{"formula": "NH2O⁻-mediated scission of the Si–As bond in SiH2(OH)–AsH2 in water (Si:As cluster model)", "case": "microsolvated by 3 extra waters, 1 mol/L etchant, associative route", "xc": "DLPNO-CCSD(T)/CBS//B3LYP-D4 plus ωB97M-V/SMD solvation", "remark": "this method missed its lab check", "G(reactant complex) − G(separated reactants) at 25 °C [kJ/mol]": -20.3, "activation free energy from the separated reactants to the first transition state (Si–O bond formation) at 25 °C [kJ/mol]": 18.7, "free-energy difference at 25 °C (first intermediate, an adduct, minus separated reactants) [kJ/mol]": -12.2, "G_rel of intermediate 2 after bond scission and attachment of a new group to the center (25 °C, reference: separated reactants) [kJ/mol]": -30.3, "free energy of the third activated complex (H transfer) relative to the sum of the individual reactant free energies at 25 °C [kJ/mol]": -16.5, "Gibbs free energy change from the separated reactants to the product complex at 25 °C [kJ/mol]": -75.5}
{"formula": "the aqueous cleavage of the Si-O bond of Si(CH3)(OH)2-OSiH3 (a cluster model of a low-k organosilicate) by H3PO4 with H3O⁺", "case": "3 further explicit waters, etchant at 1 mol/L, its parts already together, associative path", "xc": "PBE0-D3(BJ)/SMD//B3LYP-D4", "remark": "this method missed its lab check", "G(reactant complex) − G(separated reactants) at 25 °C [kJ/mol]": 12.9, "ΔG at 25 °C from the separated reactants to the first transition state (Si–O bond formation with hydrogen transfer) [kJ/mol]": 78.9, "Gibbs free energy of the intermediate (adduct) relative to the separated reactants at 25 °C [kJ/mol]": 73.3, "Gibbs free energy of TS2 (Si–O bond cleavage with H transfer) relative to the separated reactants at 25 °C [kJ/mol]": 77.4, "Gibbs free energy change from the separated reactants to the product complex at 25 °C [kJ/mol]": 30.6}
{"formula": "the aqueous cleavage of the Si-Si bond of SiF2-Si on an edge of a ten-atom cage cut from silicon and capped with H, as on a (100) face (a cluster model of silicon) by water (helped by NH3)", "case": "3 further explicit waters, etchant at 1 mol/L, associative path", "xc": "PBE0-D3(BJ)/SMD//B3LYP-D4", "remark": "this method missed its lab check", "G(reactant complex) − G(separated reactants) at 25 °C [kJ/mol]": 38.0, "activation free energy from the separated reactants to the first transition state (Si–O bond formation) at 25 °C [kJ/mol]": 37.6, "free-energy difference at 25 °C (first intermediate, an adduct, minus separated reactants) [kJ/mol]": 20.4, "ΔG of TS2 vs. separated reactants (H transfer, 25 °C) [kJ/mol]": 19.0, "ΔG of the second intermediate vs. separated reactants (adduct, 25 °C) [kJ/mol]": -16.4, "relative free energy of TS3 with respect to the isolated reactants (Si-Si bond scission, at 25 °C) [kJ/mol]": 12.1}
{"formula": "reaction in which H2O2 oxidizes the Si-Si bond of the silicon model cluster SiH(SiH3)2-SiH3 in water", "case": "4 more waters included explicitly, 1 mol dm⁻³ etchant, oxidation proceeds stepwise", "xc": "ωB97M-V/C-PCM//B3LYP-D4", "remark": "this method missed its lab check", "G(reactant complex) − G(separated reactants) at 25 °C [kJ/mol]": 38.0, "Gibbs free energy of the intermediate (bond intact) relative to the separated reactants at 25 °C [kJ/mol]": 107.4, "relative Gibbs energy of TS2 at 25 °C (forming Si–O, breaking Si–Si and O–O, 2 H transfers, separated reactants = 0) [kJ/mol]": 144.7, "Gibbs free energy change from the separated reactants to the product complex at 25 °C [kJ/mol]": -448.9}
{"formula": "aqueous SiH(OH)2-SiH3 + H3O⁺ reaction (acid hydrolysis of the Si–Si bond in a cluster model of silicon)", "case": "3 additional explicit water molecules, 1 M etchant, direct pathway without adduct formation", "xc": "r²SCAN-D4/SMD//B3LYP-D4", "remark": "this method missed its lab check; probably too high, as the hydronium must stay beside the bond", "G(reactant complex) − G(separated reactants) at 25 °C [kJ/mol]": 22.2, "Gibbs free energy of the transition state (Si–O formation, Si–Si cleavage and 3 H transfers) relative to the separated reactants at 25 °C [kJ/mol]": 135.7, "Gibbs free energy change from the separated reactants to the product complex at 25 °C [kJ/mol]": -72.6}
{"formula": "cleavage of the aluminum-nitrogen (Al-N) bond of the AlN model cluster AlCl2(H2O)-NHAl(OH)2(H2O) by H2O2 in water, the O-O bond of H2O2 remaining whole", "case": "pathway with the entering group first bound to the metal, at 1 M etchant with 3 more explicit waters", "xc": "ωB97M-V/C-PCM//B3LYP-D4", "remark": "this method missed its lab check; includes the metal's uptake of water; the metal may hold too few waters; forms with a further bridge, which can be much lower, were left out", "G(reactant complex) − G(separated reactants) at 25 °C [kJ/mol]": -29.8, "ΔG at 25 °C from the separated reactants to the first transition state (Al–O bond formation with hydrogen transfer) [kJ/mol]": 3.6, "Gibbs free energy of the intermediate (bond intact, new non-water ligand on the metal) relative to the separated reactants at 25 °C [kJ/mol]": -9.1, "Gibbs free energy change ΔG on going from the separated reactants to the second TS (Al–N scission) at 25 °C [kJ/mol]": 45.4, "Gibbs free energy change from the separated reactants to the product complex at 25 °C [kJ/mol]": -65.8}
{"formula": "the aqueous cleavage of the Zr-O bond of Zr(OH)F2-OZr(OH)3 (a cluster model of ZrO2) by acid hydrolysis with H3O⁺", "case": "3 further explicit waters, etchant at 1 mol/L, hydrolysis", "xc": "ωB97M-V/SMD//B3LYP-D4", "remark": "this method missed its lab check; includes the metal's uptake of water; the metal may hold too few waters; forms with a further bridge, which can be much lower, were left out", "G(reactant complex) − G(separated reactants) at 25 °C [kJ/mol]": -123.3, "activation free energy ΔG‡ for breaking the Zr-O bond at 25 °C (referenced to infinitely separated reactants) [kJ/mol]": -66.1, "Gibbs free energy change from the separated reactants to the product complex at 25 °C [kJ/mol]": -87.5}
{"formula": "splitting of the B–O bond of B(OH)2-OSi(OH)3 (a molecular model of borosilicate glass) on reaction with H3PO4 in water", "case": "no extra explicit waters, [etchant] = 1 mol/L, by an associative mechanism", "xc": "PBE0-D3(BJ)/SMD//B3LYP-D4", "remark": "this method missed its lab check", "G(reactant complex) − G(separated reactants) at 25 °C [kJ/mol]": -1.9, "ΔG at 25 °C from the separated reactants to the first transition state (B–O bond formation with hydrogen transfer) [kJ/mol]": 48.1, "Gibbs free energy of the intermediate (adduct) relative to the separated reactants at 25 °C [kJ/mol]": 46.1, "Gibbs free energy change ΔG on going from the separated reactants to the second TS (B–O scission) at 25 °C [kJ/mol]": 50.0, "Gibbs free energy change from the separated reactants to the product complex at 25 °C [kJ/mol]": 14.6}
{"formula": "Si–Si oxidation reaction between the HO2⁻ anion and the Si(SiH3)(OH)2–SiH3 molecular cluster model of silicon in water", "case": "6 more waters included explicitly, 1 mol dm⁻³ etchant, oxidation proceeds stepwise", "xc": "LC-ωPBE-D3(BJ)/SMD//B3LYP-D4", "remark": "this method missed its lab check", "G(reactant complex) − G(separated reactants) at 25 °C [kJ/mol]": -14.2, "activation free energy from the separated reactants to the first transition state (Si–O bond formation) at 25 °C [kJ/mol]": 25.8, "Gibbs free energy of the intermediate (adduct) relative to the separated reactants at 25 °C [kJ/mol]": 12.9, "Gibbs free energy of TS2 (Si–O formation, Si–Si and O–O cleavage, H transfer) relative to the separated reactants at 25 °C [kJ/mol]": 47.6, "Gibbs free energy change from the separated reactants to the product complex at 25 °C [kJ/mol]": -547.1}
{"formula": "wet-chemical oxidation of the Si-H bond of SiF3-H by H2O2 with added HCl in aqueous solution", "case": "stepwise oxidation mechanism, with 3 additional explicit waters, etchant as a preformed complex at 1 M", "xc": "ωB97M-V/C-PCM//B3LYP-D4", "remark": "this method missed its lab check", "G(reactant complex) − G(separated reactants) at 25 °C [kJ/mol]": 27.5, "Gibbs free energy of the intermediate (adduct) relative to the separated reactants at 25 °C [kJ/mol]": 61.8, "Gibbs energy of the second transition state relative to the separated reactants (Si-O forms, H-O forms, Si-H breaks, O-O breaks and H transfer, 25 °C) [kJ/mol]": 107.3, "Gibbs free energy change from the separated reactants to the product complex at 25 °C [kJ/mol]": -428.6}
{"formula": "the aqueous cleavage of the In-As bond of In(OH)2(H2O)-AsH2 (a cluster model of InAs) by HCl", "case": "3 further explicit waters, etchant at 1 mol/L, its parts already together, a path on which the metal first binds the new group", "xc": "ωB97M-V/C-PCM//B3LYP-D4", "remark": "this method missed its lab check; includes the metal's uptake of water; the metal may hold too few waters", "G(reactant complex) − G(separated reactants) at 25 °C [kJ/mol]": -68.2, "Gibbs free energy change from the isolated reactants to the first transition state, where the indium–chlorine bond forms and the indium–oxygen bond breaks, at 25 °C [kJ/mol]": -67.3, "Gibbs free energy of the second intermediate (bond intact, new non-water ligand on the metal) relative to the separated reactants at 25 °C [kJ/mol]": -38.2, "Gibbs free energy change from the separated reactants to the product complex at 25 °C [kJ/mol]": -41.4}
{"formula": "attack of F⁻(aq) that cleaves the In–O linkage in In(OH)2(H2O)–OSi(OH)3 (a molecular model of indium silicate)", "case": "pathway with the entering group first bound to the metal, at 1 M etchant with 3 more explicit waters", "xc": "r²SCAN-D4/SMD//B3LYP-D4", "remark": "this method missed its lab check; includes the metal's uptake of water; the metal may hold too few waters; forms with a further bridge, which can be much lower, were left out", "G(reactant complex) − G(separated reactants) at 25 °C [kJ/mol]": -36.6, "activation free energy from the separated reactants to the first transition state (In–F bond formation) at 25 °C [kJ/mol]": -23.4, "G_rel of the 2nd TS (2 H transfers, T = 25 °C, zero at isolated reactants) [kJ/mol]": -32.2, "free energy of the third transition state (In-O bond breaking) with respect to the isolated reactants at 25 °C [kJ/mol]": -22.3}